Relaxed structures from a DFT study of S on Sb's site in GaSb (F-43m)

They can include metastable forms, forms that only their symmetry keeps from distorting, and reference structures, such as a clean host or a free molecule. Many lattices were held, and may come from another functional. Learned potentials proposed many of the starting structures, and made any amorphous part.

A supercell with the defect (32 Ga, 1 S and 31 Sb atoms, charge +1), relaxed in r2SCAN:
64
Lattice="0.0002 0 -12.2639 12.2651 0 -0.0002 0 -12.2653 0" pbc="T T T"
Ga 3.071 -9.194 -12.26
Ga 9.211 -9.211 -12.257
Ga 6.119 -6.118 -12.26
Ga 9.196 -3.07 -12.26
Sb 1.554 -10.763 -10.755
Sb 1.514 -4.572 -10.76
Sb 10.764 -1.554 -10.755
Sb 4.571 -1.514 -10.761
Sb 7.665 -10.733 -10.732
Sb 4.601 -7.665 -10.73
Sb 10.733 -7.665 -10.732
Sb 7.666 -4.6 -10.731
Ga 9.213 -12.26 -9.216
Ga 6.135 -9.196 -9.197
Ga 12.26 -9.212 -9.216
Ga 3.072 -6.118 -9.212
Ga 9.196 -6.134 -9.197
Ga 0.003 -3.066 -9.187
Ga 6.119 -3.071 -9.212
Ga 3.067 -0.002 -9.188
Sb 4.6 -10.733 -7.666
Sb 10.729 -10.729 -7.671
Sb 1.531 -7.664 -7.665
Sb 7.666 -7.666 -7.666
Sb 4.601 -4.6 -7.665
Sb 10.733 -4.599 -7.666
Sb 1.536 -1.536 -7.659
Sb 7.665 -1.53 -7.666
Ga 6.114 -12.261 -6.117
Ga 12.261 -12.26 -6.146
Ga 3.074 -9.212 -6.12
Ga 9.195 -9.195 -6.136
Ga 6.136 -6.135 -6.136
Ga 12.261 -6.113 -6.118
Ga 3.071 -3.07 -6.136
Ga 9.213 -3.073 -6.119
Sb 1.511 -10.755 -4.577
Sb 7.66 -10.73 -4.602
Sb 4.6 -7.666 -4.6
Sb 10.73 -7.66 -4.602
Sb 1.555 -4.575 -4.567
Sb 7.666 -4.6 -4.599
Sb 4.575 -1.555 -4.567
Sb 10.756 -1.511 -4.577
Ga 9.188 -12.261 -3.071
Ga 6.114 -9.213 -3.071
Ga 12.261 -9.187 -3.071
Ga 3.067 -6.144 -3.065
Ga 9.214 -6.113 -3.071
Ga 6.145 -3.066 -3.064
Ga 0.055 -3.007 -3.012
Ga 3.008 -0.053 -3.012
Sb 10.755 -10.754 -1.555
Sb 4.572 -4.571 -1.554
Sb 4.575 -10.764 -1.512
Sb 1.537 -7.673 -1.532
Sb 7.665 -7.664 -1.537
Sb 10.765 -4.575 -1.512
S 1.545 -1.544 -1.521
Sb 7.674 -1.536 -1.532
Ga 3.001 -3.002 -0.066
Ga 0.054 -0.053 -0.058
Ga 0.004 -6.145 -0.001
Ga 6.145 -0.004 -0.001

A supercell with the defect (32 Ga, 1 S and 31 Sb atoms, charge +1), relaxed in HSE06:
64
Lattice="0.0002 0 -12.2639 12.2651 0 -0.0002 0 -12.2653 0" pbc="T T T"
Ga 3.071 -9.194 -12.26
Ga 9.212 -9.212 -12.258
Ga 6.119 -6.118 -12.26
Ga 9.195 -3.07 -12.26
Sb 1.555 -10.763 -10.756
Sb 1.515 -4.571 -10.76
Sb 10.763 -1.555 -10.756
Sb 4.571 -1.514 -10.76
Sb 7.666 -10.733 -10.732
Sb 4.601 -7.665 -10.731
Sb 10.732 -7.666 -10.732
Sb 7.665 -4.6 -10.731
Ga 9.214 -12.261 -9.216
Ga 6.135 -9.196 -9.196
Ga 12.261 -9.213 -9.216
Ga 3.072 -6.118 -9.212
Ga 9.197 -6.134 -9.196
Ga 0.004 -3.067 -9.186
Ga 6.119 -3.071 -9.213
Ga 3.067 -0.003 -9.186
Sb 4.599 -10.733 -7.666
Sb 10.729 -10.729 -7.671
Sb 1.531 -7.665 -7.666
Sb 7.665 -7.665 -7.666
Sb 4.6 -4.6 -7.666
Sb 10.733 -4.599 -7.666
Sb 1.535 -1.535 -7.659
Sb 7.665 -1.531 -7.666
Ga 6.115 -12.262 -6.118
Ga 12.261 -12.26 -6.144
Ga 3.073 -9.212 -6.12
Ga 9.195 -9.194 -6.136
Ga 6.135 -6.135 -6.135
Ga 12.262 -6.114 -6.118
Ga 3.071 -3.07 -6.136
Ga 9.213 -3.073 -6.119
Sb 1.511 -10.755 -4.576
Sb 7.66 -10.729 -4.602
Sb 4.6 -7.666 -4.6
Sb 10.729 -7.66 -4.603
Sb 1.555 -4.575 -4.568
Sb 7.666 -4.599 -4.599
Sb 4.575 -1.555 -4.568
Sb 10.756 -1.511 -4.576
Ga 9.187 -12.261 -3.071
Ga 6.115 -9.213 -3.07
Ga 12.261 -9.186 -3.071
Ga 3.068 -6.145 -3.064
Ga 9.214 -6.114 -3.07
Ga 6.146 -3.067 -3.063
Ga 0.053 -3.01 -3.013
Ga 3.011 -0.052 -3.014
Sb 10.755 -10.754 -1.556
Sb 4.571 -4.571 -1.553
Sb 4.575 -10.763 -1.512
Sb 1.535 -7.671 -1.532
Sb 7.665 -7.665 -1.536
Sb 10.763 -4.575 -1.511
S 1.544 -1.543 -1.523
Sb 7.672 -1.535 -1.532
Ga 3.002 -3.002 -0.065
Ga 0.052 -0.052 -0.056
Ga 0.004 -6.145 0.001
Ga 6.145 -0.003 0

A supercell with the defect (32 Ga, 1 S and 31 Sb atoms, charge +1), relaxed in PBEsol:
64
Lattice="0.0002 0 -12.2639 12.2651 0 -0.0002 0 -12.2653 0" pbc="T T T"
Ga 3.073 -9.196 -12.258
Ga 9.213 -9.213 -12.256
Ga 6.119 -6.118 -12.261
Ga 9.198 -3.072 -12.258
Sb 1.555 -10.765 -10.756
Sb 1.512 -4.57 -10.76
Sb 10.766 -1.555 -10.756
Sb 4.57 -1.513 -10.761
Sb 7.664 -10.733 -10.732
Sb 4.601 -7.665 -10.731
Sb 10.732 -7.665 -10.731
Sb 7.665 -4.6 -10.731
Ga 9.215 -12.261 -9.219
Ga 6.135 -9.196 -9.196
Ga 12.261 -9.214 -9.218
Ga 3.072 -6.118 -9.213
Ga 9.196 -6.134 -9.196
Ga 0.005 -3.065 -9.184
Ga 6.118 -3.07 -9.213
Ga 3.066 -0.004 -9.185
Sb 4.6 -10.733 -7.667
Sb 10.728 -10.728 -7.673
Sb 1.53 -7.664 -7.667
Sb 7.665 -7.665 -7.667
Sb 4.601 -4.6 -7.666
Sb 10.733 -4.599 -7.667
Sb 1.536 -1.535 -7.656
Sb 7.665 -1.53 -7.667
Ga 6.112 -12.262 -6.117
Ga 12.26 -12.259 -6.145
Ga 3.075 -9.213 -6.119
Ga 9.194 -9.194 -6.137
Ga 6.135 -6.134 -6.136
Ga 12.262 -6.112 -6.117
Ga 3.073 -3.072 -6.134
Ga 9.214 -3.074 -6.118
Sb 1.51 -10.753 -4.577
Sb 7.658 -10.728 -4.604
Sb 4.6 -7.666 -4.6
Sb 10.728 -7.658 -4.604
Sb 1.556 -4.575 -4.566
Sb 7.665 -4.599 -4.6
Sb 4.575 -1.555 -4.566
Sb 10.755 -1.51 -4.577
Ga 9.186 -12.259 -3.072
Ga 6.113 -9.214 -3.07
Ga 12.259 -9.184 -3.072
Ga 3.067 -6.147 -3.063
Ga 9.215 -6.112 -3.071
Ga 6.148 -3.066 -3.062
Ga 0.059 -3.003 -3.008
Ga 3.003 -0.057 -3.008
Sb 10.754 -10.753 -1.557
Sb 4.571 -4.571 -1.556
Sb 4.575 -10.765 -1.512
Sb 1.536 -7.675 -1.531
Sb 7.665 -7.665 -1.538
Sb 10.766 -4.575 -1.511
S 1.546 -1.546 -1.52
Sb 7.676 -1.536 -1.531
Ga 2.998 -2.999 -0.069
Ga 0.058 -0.057 -0.063
Ga 0.005 -6.147 0
Ga 6.146 -0.005 -0.001

A supercell with the defect (32 Ga, 1 S and 31 Sb atoms, charge +1), relaxed in RPBE:
64
Lattice="0.0002 0 -12.2639 12.2651 0 -0.0002 0 -12.2653 0" pbc="T T T"
Ga 3.073 -9.195 -12.258
Ga 9.213 -9.213 -12.258
Ga 9.197 -3.073 -12.258
Sb 1.555 -10.766 -10.757
Sb 1.513 -4.57 -10.76
Sb 10.767 -1.555 -10.757
Sb 4.57 -1.514 -10.761
Sb 7.665 -10.733 -10.731
Sb 4.602 -7.664 -10.73
Sb 10.732 -7.666 -10.731
Sb 7.664 -4.601 -10.73
Ga 9.216 -12.264 -9.22
Ga -0.001 -9.215 -9.219
Ga 6.135 -9.196 -9.196
Ga 3.069 -6.117 -9.214
Ga 9.196 -6.134 -9.196
Ga 0.005 -3.066 -9.183
Ga 6.118 -3.067 -9.214
Ga 3.066 -0.004 -9.184
Sb 4.6 -10.733 -7.666
Sb 10.728 -10.727 -7.674
Sb 1.53 -7.665 -7.666
Sb 7.665 -7.665 -7.667
Sb 4.601 -4.6 -7.667
Sb 10.733 -4.599 -7.666
Sb 1.537 -1.536 -7.655
Sb 7.666 -1.53 -7.666
Ga 12.259 -12.258 -6.147
Ga 3.072 -9.214 -6.119
Ga 9.195 -9.194 -6.136
Ga 0 -6.11 -6.116
Ga 6.135 -6.134 -6.136
Ga 3.073 -3.073 -6.135
Ga 9.215 -3.071 -6.118
Ga 6.111 0.001 -6.116
Sb 1.51 -10.754 -4.577
Sb 7.657 -10.728 -4.604
Sb 4.6 -7.667 -4.601
Sb 10.727 -7.656 -4.605
Sb 1.555 -4.574 -4.565
Sb 7.666 -4.599 -4.6
Sb 4.574 -1.555 -4.565
Sb 10.755 -1.51 -4.576
Ga 9.184 -12.258 -3.073
Ga 6.112 -9.215 -3.067
Ga 12.258 -9.183 -3.073
Ga 3.067 -6.149 -3.063
Ga 9.216 -6.11 -3.068
Ga 6.149 -3.066 -3.063
Ga 0.059 -3.001 -3.008
Ga 3.002 -0.057 -3.009
Sb 10.754 -10.754 -1.557
Sb 4.571 -4.571 -1.555
Sb 4.574 -10.766 -1.512
Sb 1.537 -7.675 -1.53
Sb 7.666 -7.665 -1.537
Sb 10.767 -4.574 -1.512
S 1.545 -1.544 -1.521
Sb 7.676 -1.536 -1.53
Ga 2.999 -2.999 -0.069
Ga 0.057 -0.057 -0.065
Ga 0.005 -6.148 0.001
Ga 6.118 -6.117 0.001
Ga 6.147 -0.005 -0.001
